Compound  Space group  Case  Theory  Remark  Substitution energy [eV]
N2 Sc1 Ti1  Pmmn, No. 59  zirconium incorporated on the titanium sublattice, 1 in 8  TPSS  doubtful: it includes the strain energy of another functional's geometry  -0.06
Mo3 Se4 Te4 W1  P3m1, No. 156  bismuth incorporated on the tellurium sublattice (site 2 of 4), 1 in 12  DFT (LDA)  doubtful: it includes the strain energy of another functional's geometry  1.32
β-Si3N4  P63/m, No. 176  carbon incorporated on the nitrogen sublattice (site 1 of 2), 1 in 16  DFT-PBE  doubtful  3.30
C1 Nb1 Ta1  C2/m, No. 12  phosphorus incorporated on the carbon sublattice, under +1.5% of biaxial strain in the (11-20) plane, 1 in 8  DFT-PBE  doubtful  1.39
Al1 As1 Ga1 N1  R3m, No. 160  sulfur incorporated on the arsenic sublattice, 1 in 7  DFT-PBE  -  -1.58
GeSi3  P3m1  As substituting for Si (site 5 of 9), 1 in 27  DFT-PBE  -  0.57
InSb  P3m1  Zn substituting for In, 1 in 18  PET-OMAD-S (machine-learned potential)  -  0.35
TaSiC2  P63mc  N substituting for C (next to 3 Si and 1 Ta), 1 in 16  MACE-MPA-0 (machine-learned potential)  -  -1.42
CaPbS2  R-3m  Cu substituting for Ca, 1 in 7  DFT-PBEsol  -  5.11
fluorite-type NbH2  Fm-3m  C substituting for H, 1 in 16  DFT (LDA)  doubtful: it includes the strain energy of another functional's geometry  2.31
Ga1 Hf2 Sb3  P-4m2, No. 115  zinc incorporated on the gallium sublattice, 1 in 4  PET-MAD-S 1.6 (machine-learned potential)  -  0.29
Li2TiF6  P42/mnm  Fe substituting for Ti, 1 in 4  DFT-PBE  -  7.55
Nb1 S3 Te1 W1  P3m1, No. 156  tantalum incorporated on the niobium sublattice, 1 in 4  PBE+D3(BJ)  -  0.16
Al1 In1 N2  Pmc21, No. 26  germanium incorporated on the indium sublattice, under +0.8% of biaxial strain in the (001) plane (on the ordered crystal's own axes), 1 in 8  DFT-PBE  -  0.68
zinc blende AlSb  -  indium incorporated on the aluminum sublattice, 1 in 16  DFT-PBE  doubtful: it includes the strain energy of another functional's geometry  0.18
Nb1 O3 Sr1  C2/m, No. 12  nitrogen incorporated on the oxygen sublattice (4-fold site), 1 in 18  DFT-PBEsol  doubtful: it includes the strain energy of another functional's geometry  2.13
GaAlNP  Pmm2  Se substituting for P, 1 in 8  DFT-PBE  -  -0.18
Co9 S8  I4/mmm, No. 139  gallium incorporated on the cobalt sublattice (6-fold site), 1 in 18  SevenNet-0 (machine-learned potential)  -  1.12
Pt4 S1 Se6 Te1  P3m1, No. 156  arsenic incorporated on the selenium sublattice (site 3 of 6), 1 in 24  optB88-vdW  doubtful: it includes the strain energy of another functional's geometry  0.23
Fe1 Ni4  C2/m, No. 12  silver incorporated on the nickel sublattice, 1 in 24  DFT-r2SCAN  doubtful: it includes the strain energy of another functional's geometry  1.31
Ca1 Sb2 Zn2  P-3m1, No. 164  silicon incorporated on the antimony sublattice, 1 in 12  DFT-PBEsol  -  0.63
Hf2 S1 Se1 Te2  Cm, No. 8  chlorine incorporated on the sulfur sublattice (site 2 of 2), 1 in 4  PBE+D3(BJ)  -  0.18
wurtzite GaN  P63mc  B substituting for Ga, 1 in 18  DFT-PBEsol  -  0.22
O3 Sr1 Ti1  Pm, No. 6  bismuth incorporated on the titanium sublattice, 1 in 6  DFT-PBE  -  8.36